- intermetallic Ti2Ir2Au (P4/mbm), Pd on the Ir site (Pd_Ir), 1 in 12: DFT-PBEsol substitution energy E_sub 0.2 eV
- ClH2O2Yb (P2_1/m), Se on the Cl site (Se_Cl), 1 in 4: optB88-vdW (remark: doubtful: it includes the strain energy of another functional's geometry) substitution energy E_sub 6.0 eV